Computed values

## ZrHfSi2O8 in I-4, no. 82, neutral missing Si atom (site 2 of 2), 60-atom cell, from the pure elements
PBE results
formation energy: 13.62 eV

## ordered Ta0.5Nb0.5Co2 in F-43m, no. 216, neutral Ta on the Co site, 24-atom cell, from the pure elements
PBE results
formation energy: 0.62 eV

## Sc4InYN6 in Cmmm, no. 65, neutral missing N atom (site 2 of 4), 24-atom cell, from the pure elements
PBEsol results
remark: doubtful: it includes the strain energy of another functional's geometry
formation energy: 1.96 eV

## NbFeBa2O6 in P4/mmm, no. 123, neutral missing O atom (next to 1 Fe and 1 Nb), 30-atom cell, from the pure elements
r2SCAN results
remark: not the ground state
formation energy: 4.55 eV

## GeSb2Te4 in R3m, no. 160, neutral Sb on the Ge site, 28-atom cell, from the pure elements
rev-vdW-DF2 results
formation energy: 0.36 eV

## TaHfS2Se2 in Pm, no. 6, neutral missing S atom (next to 2 Hf and 1 Ta), 24-atom cell, from the pure elements
PET-OMat-S (machine-learned potential) results
remark: doubtful: it includes the strain energy of another functional's geometry
formation energy: 3.35 eV

## ordered AlP0.5As0.5 in P3m1, no. 156, neutral H interstitial defect, 48-atom cell, from the pure elements
PET-OMat-S+D3(BJ) (machine-learned potential) results
formation energy: 1.41 eV

## Ni3Co4Mn in P-4m2, no. 115, neutral missing Mn atom, 32-atom cell, from the pure elements
PET-OMat-S (machine-learned potential) results
formation energy: 1.97 eV

## WSiC2 in P3m1, neutral W-on-Si antisite (site 1 of 2), 32-atom cell, from the pure elements
PET-OMAD-S (machine-learned potential) results
formation energy: 2.28 eV

## ZrHfSe2Te2 in P2/m, no. 10, neutral missing Zr atom, 24-atom cell, from the pure elements
PET-OMat-S (machine-learned potential) results
remark: doubtful: it includes the strain energy of another functional's geometry
formation energy: 4.88 eV

## PtK2F6 in P-3, no. 147, neutral missing K atom, 27-atom cell, from the pure elements
PBE results
remark: doubtful: it includes the strain energy of another functional's geometry
formation energy: 5.33 eV

## Pd4Ni3Co in R-3m, no. 166, neutral Pd on the Co site, 32-atom cell, from the pure elements
PBEsol results
formation energy: -0.32 eV